At the DFT (r2SCAN) level, Mo5SiB2 (I4/mcm) shows a PDOS(EF) of molybdenum 4d orbitals per eV per atom of Mo of 0.81, a PDOS(EF) of silicon 3p orbitals per eV per atom of Si of 0.094 and a PDOS(EF) of boron 2p orbitals per eV per atom of B of 0.095.

According to DFT (r2SCAN), Pd9InSb2 (P4/mmm) has an intensity reflection coefficient at 450 nm of 64 %, an intensity reflection coefficient at 550 nm of 65 %, an intensity reflection coefficient at 633 nm of 66 % and an intensity reflection coefficient at 650 nm of 66 %.